compound, space group, system, theory, result
Cr3Ir, No. 223, "tin substitutional on iridium, 1 out of 8", r2SCAN+rVV10+SOC, D(E) averaged from about 0.4 eV below to about 0.4 eV above EF 1.180 states/eV per atom
LaCdIn2Al4, No. 123, -, PBEsol, atomic volume 22.7 Å³ per atom